First-principles data

* non-crystalline Ga-Zn oxide of metal composition Ga:Zn = 1:2, Zn atom (bonded to 4 O; 3.65 Å from the defect) at interstitial H (charge -1; as H on metal; nearest metals Zn at 1.7 Å, Zn at 1.8 Å, Zn at 1.9 Å, Zn at 2.6 Å and Zn at 3.3 Å): HSE06 on r2SCAN geometries (remark: such values missed their lab check; a learned potential made the glass; usually not the lowest form at this charge) electric quadrupole interaction constant C_Q(⁶⁷Zn) 24.1 MHz
* non-crystalline In-Zn oxide of metal composition In:Zn = 1:5, Zn atom (bonded to 4 O; 3.99 Å from the defect) at interstitial H (charge -1; as H on metal; nearest metals Zn at 1.6 Å, In at 1.9 Å, Zn at 2.2 Å, Zn at 3.1 Å and In at 3.2 Å): LAK on r2SCAN geometries (remark: such values missed their lab check; a learned potential made the glass; usually not the lowest form at this charge; includes a lasting rearrangement of the glass) electric quadrupole interaction constant C_Q(⁶⁷Zn) 23.6 MHz
* amorphous Ga-Zn oxide (Ga:Zn = 1:5), Zn atom (bonded to 4 O; 3.46 Å from the defect) at interstitial H (charge -1; as H on metal; nearest metals Zn at 1.6 Å, Zn at 1.8 Å, Zn at 3.0 Å, Zn at 3.0 Å and Zn at 3.2 Å): r²SCAN (remark: such values missed their lab check; a learned potential made the glass; usually not the lowest form at this charge) electric quadrupole interaction constant C_Q(⁶⁷Zn) 22.2 MHz, asymmetry parameter of the nuclear quadrupole interaction 0.41
* amorphous In-Zn oxide (In:Zn = 1:2), Zn atom (bonded to 4 O; 3.21 Å from the defect) at interstitial H (charge -1; as a hydroxyl; nearest metals Zn at 2.5 Å, In at 2.8 Å, Zn at 2.9 Å, Zn at 3.1 Å and In at 3.1 Å): LAK on r2SCAN geometries (remark: such values missed their lab check; a learned potential made the glass; it may ionize in a larger cell; metals trap two of the electrons, and in HSE06 such forms are almost never as stable as charge +1) electric quadrupole interaction constant C_Q(⁶⁷Zn) -24.0 MHz
* non-crystalline In-Zn oxide of metal composition In:Zn = 1:3, Zn atom (bonded to 5 O; 2.50 Å from the defect) at interstitial H (charge -1; as a hydroxyl; nearest metals Zn at 2.3 Å, Zn at 2.5 Å, Zn at 2.7 Å, In at 2.7 Å and In at 2.7 Å): HSE06 on r2SCAN geometries (remark: such values missed their lab check; a learned potential made the glass; it may ionize in a larger cell; metals trap two of the electrons, and in HSE06 such forms are almost never as stable as charge +1) electric quadrupole interaction constant C_Q(⁶⁷Zn) -30.3 MHz